Simulation summary

Q: What does r2SCAN+U shifted to the HSE06 gap give for Bi12CoO20 [I23]?
A: The RI (long-wavelength limit) is 2.38, the ε_∞ is 5.66, the optical constant n at 589 nm is 2.55, the optical absorption edge at 1 μm⁻¹ (direct transitions only) is 2.32 eV, the calculated onset–gap separation (E_onset − E_gap) is 0.03 eV and the optical absorption edge at 10 μm⁻¹ (direct transitions only) is 2.65 eV.

Task: estimate the r2SCAN shifted to the HSE06 gap result for KTaWO6 [Ima2].
Answer: RI (long-wavelength limit) 1.99, ε_∞ 3.96, optical constant n at 589 nm 2.05, Δn (long-wavelength limit) 0.053, birefringence Δn at 589 nm 0.063 and Abbe coefficient 23

Task: estimate the r2SCAN shifted to the HSE06 gap result for CuAs2O4 [P42/mbc].
Answer: RI (long-wavelength limit) 1.89, ε_∞ 3.56, optical constant n at 589 nm 1.93, Δn (long-wavelength limit) 0.111, birefringence Δn at 589 nm 0.115 and Abbe coefficient 28
Measurements on it find a refractive index of 1.9 (trippkeite, at 589 nm, in the basal plane).

Q: What does r2SCAN shifted to the HSE06 gap give for Li2PmCoH8 [P-3m1]?
A: The RI (long-wavelength limit) is 2.31, the ε_∞ is 5.32, the optical constant n at 589 nm is 2.49, the Δn (long-wavelength limit) is 0.040, the birefringence Δn at 589 nm is 0.011 and the optical absorption edge at 1 μm⁻¹ (direct transitions only) is 2.78 eV.

Q: What does r2SCAN+rVV10 shifted to the HSE06 gap give for Rb3MgCl5 [I4/mcm]?
A: The RI (long-wavelength limit) is 1.60, the ε_∞ is 2.55, the optical constant n at 589 nm is 1.61, the Δn (long-wavelength limit) is 0.000, the birefringence Δn at 589 nm is 0.000 and the Abbe coefficient is 52.

Q: What does r2SCAN shifted to the HSE06 gap give for TlUVO6 [C2]?
A: The RI (long-wavelength limit) is 1.94, the ε_∞ is 3.78, the optical constant n at 589 nm is 2.00, the Δn (long-wavelength limit) is 0.154, the birefringence Δn at 589 nm is 0.157 and the Abbe coefficient is 24.

Task: estimate the r2SCAN+U shifted to the HSE06 gap result for V5Sb(PO4)6 [P1].
Answer: RI (long-wavelength limit) 1.96, ε_∞ 3.82, optical constant n at 589 nm 1.82, Δn (long-wavelength limit) 0.264, birefringence Δn at 589 nm 0.319 and optical absorption edge at 1 μm⁻¹ (direct transitions only) 1.49 eV

Q: What does r2SCAN+U shifted to the HSE06 gap give for LiCoF4 [P21/c]?
A: The RI (long-wavelength limit) is 1.59, the ε_∞ is 2.53, the optical constant n at 589 nm is 1.62, the Δn (long-wavelength limit) is 0.119, the birefringence Δn at 589 nm is 0.133 and the Abbe coefficient is 26.

Task: estimate the r2SCAN shifted to the HSE06 gap result for KLi4TlBi2 [P4/mmm].
Answer: RI (long-wavelength limit) 5.27, ε_∞ 27.7, optical constant n at 589 nm 2.36, Δn (long-wavelength limit) 0.391, birefringence Δn at 589 nm 0.525 and optical absorption edge at 1 μm⁻¹ (direct transitions only) 0.60 eV

Task: estimate the r2SCAN+rVV10 shifted to the HSE06 gap result for CsNbS3 [P21/m].
Answer: RI (long-wavelength limit) 2.53, ε_∞ 6.39, optical constant n at 589 nm 3.04, Δn (long-wavelength limit) 0.571, birefringence Δn at 589 nm 1.394 and optical absorption edge at 1 μm⁻¹ (direct transitions only) 1.55 eV

Q: What does r2SCAN+rVV10 shifted to the HSE06 gap give for LiAg5Br6 [P3m1]?
A: The RI (long-wavelength limit) is 1.99, the ε_∞ is 3.96, the optical constant n at 589 nm is 2.08, the Δn (long-wavelength limit) is 0.049, the birefringence Δn at 589 nm is 0.063 and the optical absorption edge at 1 μm⁻¹ (direct transitions only) is 2.74 eV.

Q: What does r2SCAN shifted to the HSE06 gap give for GaAlF6 [R-3]?
A: The RI (long-wavelength limit) is 1.41, the ε_∞ is 1.99, the optical constant n at 589 nm is 1.42, the Δn (long-wavelength limit) is 0.001, the birefringence Δn at 589 nm is 0.001 and the Abbe coefficient is 120.

Q: What does r2SCAN shifted to the HSE06 gap give for Sr6Au2N3Cl [P-3m1]?
A: The RI (long-wavelength limit) is 2.72, the ε_∞ is 7.39, the optical constant n at 589 nm is 3.29, the Δn (long-wavelength limit) is 0.014, the birefringence Δn at 589 nm is 0.431 and the optical absorption edge at 1 μm⁻¹ (direct transitions only) is 1.31 eV.

Task: estimate the r2SCAN+rVV10 shifted to the HSE06 gap result for Rb3KW2S8 [P-3m1].
Answer: RI (long-wavelength limit) 2.13, ε_∞ 4.54, optical constant n at 589 nm 2.31, Δn (long-wavelength limit) 0.042, birefringence Δn at 589 nm 0.037 and Abbe coefficient 7.0

Q: What does r2SCAN+U shifted to the HSE06 gap give for Li2CeMoO4 [I-4m2]?
A: The RI (long-wavelength limit) is 2.00, the ε_∞ is 3.99, the optical constant n at 589 nm is 2.05, the Δn (long-wavelength limit) is 0.029, the birefringence Δn at 589 nm is 0.039 and the optical absorption edge at 1 μm⁻¹ (direct transitions only) is 2.66 eV.

Task: estimate the r2SCAN+rVV10 shifted to the HSE06 gap result for Ag2PtBr6 [R-3].
Answer: RI (long-wavelength limit) 2.47, ε_∞ 6.12, optical constant n at 589 nm 3.08, Δn (long-wavelength limit) 0.055, birefringence Δn at 589 nm 0.188 and optical absorption edge at 1 μm⁻¹ (direct transitions only) 2.17 eV